{"formula": "HfFeNiSi₂", "sg": "I4̄m2", "case": "-2.4% axial strain along [001] at fixed cross-section", "xc": "N12-SX", "mean density of states in a window of roughly ±0.2 eV centred on EF [states/eV per atom]": 0.254}
{"formula": "TaN", "sg": "P6̄2m", "case": "(0001) plane strained biaxially by +1.6%", "xc": "TM", "mean density of states in a window of roughly ±0.2 eV centred on EF [states/eV per atom]": 0.096, "E_strained − E_unstrained [meV/atom]": 12.00, "⟨σ∥⟩ (tension positive) [GPa]": 10.58}
{"formula": "LaInSb2Te6", "sg": "Imm2", "xc": "r2SCAN", "remark": "doubtful", "mean density of states in a window of roughly ±0.2 eV centred on EF [states/eV per atom]": 0.355}
{"formula": "Pt₂CuIn", "sg": "P4/mmm", "xc": "HSE06", "mean density of states in a window of roughly ±0.2 eV centred on EF [states/eV per atom]": 0.197, "average Fermi velocity [10⁵ m/s]": 8.568}
{"formula": "VS", "sg": "Pnma", "case": "(001) plane strained biaxially by +0.5%", "xc": "PBEsol", "mean density of states in a window of roughly ±0.2 eV centred on EF [states/eV per atom]": 0.903, "E_strained − E_unstrained [meV/atom]": 0.555, "⟨σ∥⟩ (tension positive) [GPa]": 1.379}
{"formula": "Hf2NbAu", "sg": "P4/mmm", "xc": "TM", "mean density of states in a window of roughly ±0.2 eV centred on EF [states/eV per atom]": 0.929, "average Fermi velocity [10⁵ m/s]": 4.212}
{"formula": "Zr₃Au", "sg": "Pm3̄n", "case": "at the lattice parameters of Ti₃Au", "xc": "PBEsol+SOC", "mean density of states in a window of roughly ±0.2 eV centred on EF [states/eV per atom]": 0.920}
{"formula": "TaPdAl", "sg": "I4mm", "xc": "HSE03", "mean density of states in a window of roughly ±0.2 eV centred on EF [states/eV per atom]": 0.314, "average Fermi velocity [10⁵ m/s]": 5.097}
{"formula": "CaLaSi2", "sg": "Cmcm", "case": "on the lattice of BaLaSi2", "xc": "r2SCAN", "mean density of states in a window of roughly ±0.2 eV centred on EF [states/eV per atom]": 0.530}
{"formula": "BaAlAgGe₂", "sg": "I4̄m2", "case": "at the lattice parameters of BaMgAgGe₂", "xc": "HISS+SOC", "mean density of states in a window of roughly ±0.2 eV centred on EF [states/eV per atom]": 0.199}
{"formula": "Mg₂YSi₂", "sg": "P4/mmm", "case": "(001) plane strained biaxially by +1.6%", "xc": "r2SCAN", "mean density of states in a window of roughly ±0.2 eV centred on EF [states/eV per atom]": 0.307, "E_strained − E_unstrained [meV/atom]": 5.397, "⟨σ∥⟩ (tension positive) [GPa]": 2.568}
{"formula": "RuIr₅", "sg": "Cmmm", "case": "(001) plane strained biaxially by +3%", "xc": "r²SCAN+SOC", "mean density of states in a window of roughly ±0.2 eV centred on EF [states/eV per atom]": 0.916}
{"formula": "BiTe3", "sg": "P4/mmm", "xc": "LDA", "remark": "doubtful", "mean density of states in a window of roughly ±0.2 eV centred on EF [states/eV per atom]": 0.536}
{"formula": "B2 CoGa", "sg": "Pm3̄m", "case": "pressure: 9 GPa", "xc": "SCAN", "mean density of states in a window of roughly ±0.2 eV centred on EF [states/eV per atom]": 0.550, "average Fermi velocity [10⁵ m/s]": 2.694}
{"formula": "Ti2AlRh", "sg": "P4/mmm", "xc": "N12", "mean density of states in a window of roughly ±0.2 eV centred on EF [states/eV per atom]": 1.086, "average Fermi velocity [10⁵ m/s]": 3.190, "polycrystalline shear modulus in the Voigt-Reuss-Hill approximation [GPa]": 36.92, "Young's modulus (Voigt–Reuss–Hill average) [GPa]": 101.7, "c11 [GPa]": 149.1, "c12 [GPa]": 133.7}
{"formula": "NiAs-type IrSn", "sg": "P6₃/mmc", "xc": "r2SCAN", "mean density of states in a window of roughly ±0.2 eV centred on EF [states/eV per atom]": 0.363, "average Fermi velocity [10⁵ m/s]": 8.381}
{"formula": "VMo₂N₃", "sg": "R32", "xc": "MS-PBEl", "mean density of states in a window of roughly ±0.2 eV centred on EF [states/eV per atom]": 0.513}
{"formula": "PdNiTe₄", "sg": "P2/m", "case": "+2.25% shear, axes [001] and [010]", "xc": "OFR2", "mean density of states in a window of roughly ±0.2 eV centred on EF [states/eV per atom]": 0.486}
{"formula": "YZr₂Ni₂", "sg": "I4/mmm", "xc": "LDA", "mean density of states in a window of roughly ±0.2 eV centred on EF [states/eV per atom]": 0.886}
{"formula": "PtCu₃", "sg": "Cmmm", "xc": "LDA", "mean density of states in a window of roughly ±0.2 eV centred on EF [states/eV per atom]": 0.330, "average Fermi velocity [10⁵ m/s]": 7.011}
{"formula": "TaNi₂Al", "sg": "Fm3̄m", "xc": "WC", "mean density of states in a window of roughly ±0.2 eV centred on EF [states/eV per atom]": 0.583, "average Fermi velocity [10⁵ m/s]": 3.646}
{"formula": "Ta₃Mo", "sg": "Cmcm", "case": "at the lattice parameters of V₃Mo", "xc": "r2SCAN", "mean density of states in a window of roughly ±0.2 eV centred on EF [states/eV per atom]": 0.738}
{"formula": "Fe₂Ni₂Al", "sg": "R3̄m", "xc": "r2SCAN", "mean density of states in a window of roughly ±0.2 eV centred on EF [states/eV per atom]": 0.797, "spin polarization ratio near the Fermi energy [%]": -61.90, "maximum spin magnetic moment on a single atom [Bohr magnetons]": 2.851}
{"formula": "Mo₂Ag₂Cu", "sg": "I4mm", "case": "+2.4% axial strain along [001] at fixed cross-section", "xc": "revTPSS", "mean density of states in a window of roughly ±0.2 eV centred on EF [states/eV per atom]": 0.724}
{"formula": "BaNbAuAs₂", "sg": "I4̄m2", "xc": "AM05", "mean density of states in a window of roughly ±0.2 eV centred on EF [states/eV per atom]": 0.875}
{"formula": "CdY₂Ag", "sg": "Fm3̄m", "xc": "PBEsol", "mean density of states in a window of roughly ±0.2 eV centred on EF [states/eV per atom]": 0.944, "average Fermi velocity [10⁵ m/s]": 3.407}
{"formula": "ZrSiCSn", "sg": "P3m1", "xc": "HISS", "mean density of states in a window of roughly ±0.2 eV centred on EF [states/eV per atom]": 0.346, "average Fermi velocity [10⁵ m/s]": 3.937}
{"formula": "NbCoMo₄", "sg": "Cmm2", "xc": "rVV10", "mean density of states in a window of roughly ±0.2 eV centred on EF [states/eV per atom]": 0.780}
{"formula": "Zr₃NbCN₃", "sg": "Amm2", "xc": "r²SCAN+SOC", "mean density of states in a window of roughly ±0.2 eV centred on EF [states/eV per atom]": 0.316}
{"formula": "TiAu2", "sg": "I4/mmm", "xc": "HISS", "mean density of states in a window of roughly ±0.2 eV centred on EF [states/eV per atom]": 0.237, "spin polarization ratio near the Fermi energy [%]": 1.27, "maximum spin magnetic moment on a single atom [Bohr magnetons]": 0.956}
{"formula": "AuZn₅", "sg": "P6̄2m", "case": "(0001) plane strained biaxially by -1%", "xc": "r²SCAN+rVV10", "mean density of states in a window of roughly ±0.2 eV centred on EF [states/eV per atom]": 0.172, "E_strained − E_unstrained [meV/atom]": 2.099, "⟨σ∥⟩ (tension positive) [GPa]": -2.159}
{"formula": "Ti₃O", "sg": "Cmmm", "xc": "r2SCAN", "mean density of states in a window of roughly ±0.2 eV centred on EF [states/eV per atom]": 0.493, "average Fermi velocity [10⁵ m/s]": 3.345, "polarization-averaged intraband plasma energy [eV]": 3.679, "ρ0λ averaged over transport directions [10⁻¹⁶ Ω m²]": 14.23}